First-principles data

r2SCAN+SOC run on Sr2LaCu in P4mm, No. 99 (remark: doubtful) finished: mean Fermi speed = 2.320 10⁵ m/s